First-principles data

Ge (1 1 1) surface, H-passivated thin film, t = 13.1 Å by r2SCAN → electron affinity 3.92 eV
chalcopyrite CuInSe2 in I-42d, (110) surface, 6.2 Å film by PBE → electron affinity 4.35 eV [measured: CuInSe2 (chalcopyrite, I-42d): electron affinity = 4.58 eV (300 K)]
CdSb (0 0 1) surface in Pbca, thickness t = 12.8 Å by HSE06 (remark: doubtful: the step to a band edge, which was taken from another method's bands, may not hold here) → electron affinity 3.94 eV
In3AsSb2 (1 0 0) surface in I-4m2, thickness t = 9.1 Å by PBEsol → electron affinity 4.01 eV
MgLiBi in F-43m, (110) surface, 4.6 Å film by r2SCAN (remark: doubtful: the cells may differ in a second way, such as a distortion that only some of them made, so their differences needn't come from the stated change) → electron affinity 2.94 eV
6H-ZnS in P63mc, (10-10) surface, 4.4 Å film by LDA → electron affinity 4.30 eV [measured: ZnS (phase not stated): electron affinity = 3.82 eV (300 K)]
phenacite-type Ge3N4 (0001) surface, thickness t = 7.8 Å by PBE → electron affinity 5.23 eV
InGaSeTe, 2D sheet by PBEsol (remark: doubtful) → electron affinity 4.45 eV
wurtzite CdTe (11-20) surface, thickness t = 6.9 Å by LDA → electron affinity 3.72 eV [measured: CdTe (F-43m): electron affinity = 4.28 eV (p-type)]
CsCl, (110) film, about 8 Å thick, with Rb for the outermost Cs by LDA → electron affinity 1.68 eV
diamond cubic Sn (3 1 1) surface, H-passivated thin film, t = 12.0 Å by PBE → electron affinity 4.47 eV
scheelite-type SrMoO4 (0 0 1) surface in I4_1/a, thickness t = 12.2 Å by r2SCAN → electron affinity 3.32 eV
tetragonal YOF (1 0 0) surface, thickness t = 3.8 Å by r2SCAN → electron affinity 1.13 eV
rutile MgF2 (1 0 0) surface in P4_2/mnm, thickness t = 11.7 Å by PBE → electron affinity 3.14 eV
ZrSSe in P-3m1, sheet, 1 layer by r2SCAN+rVV10 (remark: doubtful) → electron affinity 5.62 eV
rocksalt CdS (0 0 1) surface, thickness t = 5.4 Å by HSE06 → electron affinity 3.94 eV [measured: CdS (P63mc): electron affinity = 4.5 eV (approximate value)]
B3N2P (1 0 0) surface in Imm2, thickness t = 6.9 Å by LDA → electron affinity 4.70 eV
In3GaSe3S in Pm, 2D sheet, 2L by LDA (remark: doubtful) → electron affinity 4.84 eV
t-ZrO2 (1 0 0) surface, thickness t = 9.0 Å by PBEsol → electron affinity 2.13 eV [measured: ZrO2 (phase not stated): electron affinity = 2.5 eV]
A-type Gd2O3 (0001) surface, thickness t = 17.5 Å by PBEsol → electron affinity 2.85 eV [measured: Gd2O3 (Ia-3): electron affinity = 2.5 eV]
MoSSe in P-3m1, 2D sheet, 5L by PBEsol (remark: doubtful) → electron affinity 3.93 eV
In4AlP3As2 in R3m, (11-20) surface, 8.3 Å film by HSE03 → electron affinity 3.79 eV
HfSSe in P-3m1, 2D sheet, 3L by HSE03 (remark: doubtful) → electron affinity 4.93 eV
C (10-11) surface in R-3, H-passivated thin film, t = 3.9 Å by PBE → electron affinity 0.43 eV
InGaAlSb3 in P3m1, (11-20) surface, 8.9 Å film by PBE+D3 → electron affinity 3.75 eV
ordered In0.2Ga0.8Sb (11-20) surface in R3m, thickness t = 6.6 Å by PBE → electron affinity 4.53 eV
β-ThCl4 (1 1 0) surface, thickness t = 17.9 Å by PBEsol → electron affinity 4.48 eV
rutile SnO2 (0 0 1) surface in P4_2/mnm, thickness t = 6.5 Å by HSEsol → electron affinity 6.05 eV [measured: SnO2 (P42/mnm): electron affinity = 4.8 eV]
ordered Mo0.5W0.5S2 in C2/m, 2D sheet, 3L by r2SCAN → electron affinity 4.28 eV
GeO2, film with its surfaces parallel to the (101) planes, thickness ≈ 7 Å, Se substituted for the outermost O by PBE0@PBE → electron affinity 4.03 eV
behierite (BTaO4), (1 1 0)-oriented surface, thickness t = 8.8 Å by PBE → electron affinity 4.71 eV
GeTe, sheet by PBEsol → electron affinity 3.46 eV